Simulation summary

DFT-HSE06 run on CaV₂TeO₈ [C2/m] finished: theoretical least direct gap = 2.94 eV, theoretical band gap with spin-orbit coupling = 2.60 eV, theoretical least direct gap with spin-orbit coupling = 2.88 eV
DFT-r2SCAN run on Ba3MgZn3 [Cmcm] finished: states at the Fermi level = 0.70 per eV per atom
DFT-r2SCAN run on ZrV₂Fe₉ [R-3m] finished: mean Bader basin volume (Zr) = 14.1 Å³, mean Bader basin volume (V) = 12.2 Å³, mean Bader basin volume (Fe) = 13.4 Å³
r²SCAN+rVV10 run on calcium hexafluoroarsenate (Ca(AsF₆)₂) [P-4m2] finished: mean Bader basin volume (Ca) = 11.8 Å³, mean Bader basin volume (As) = 5.1 Å³, mean Bader basin volume (F) = 14.5 Å³
r²SCAN+rVV10 run on Na₂PuSbSe₄ [P2/m] finished: energy above hull = 14 meV/atom, cohesive energy = 3.69 eV/atom, density = 5.82 g/cm³
r²SCAN with spin–orbit coupling run on Ni2IrAu [P4/mmm] finished: magnetic anisotropy constant = -4.94 MJ/m³, magnetic anisotropy energy = -0.55 meV per magnetic atom
r²SCAN+U shifted to the HSE06 gap run on Cr(OH)F [P212121] finished: refractive index at long wavelengths = 1.70, electronic permittivity = 2.91, refractive index at 589 nm = 1.73, birefringence at long wavelengths = 0.018, birefringence at 589 nm = 0.021, Abbe number = 30
r²SCAN+rVV10 run on NaTh₂P₃ [Immm] finished: theoretical least direct gap = 0.64 eV, theoretical band gap with spin-orbit coupling = 0.58 eV
DFT-r2SCAN run on CoNi2Al4 [R-3m] finished: elastic constant (C11) = 309 GPa, elastic constant (C12) = 90.9 GPa, elastic constant (C13) = 75.8 GPa, elastic constant (C33) = 301 GPa, elastic constant (C44) = 108 GPa, elastic constant (C14) = -1.0 GPa
r²SCAN+rVV10 run on Freon 31 (CH₂ClF) [P2₁] finished: nearest neighbours (C–H) = 1.09 Å, nearest neighbours (C–F) = 1.37 Å, nearest neighbours (C–Cl) = 1.78 Å
r²SCAN+rVV10 shifted to the HSE06 gap run on Rb3Nd2TbTe6 [C2/m] finished: refractive index at 589 nm (perpendicular to the ab plane) = 2.59, refractive index at 589 nm (along b) = 2.90, refractive index at 589 nm (along a) = 2.90
r²SCAN+U run on YMnTeO₆ [C2/c] finished: bulk over shear modulus = 2.15, longitudinal sound speed = 6.70 km/s, transverse sound speed = 3.59 km/s, mean sound speed = 4.01 km/s, Debye temperature = 515 K, minimum lattice thermal conductivity = 1.4 W/(m K)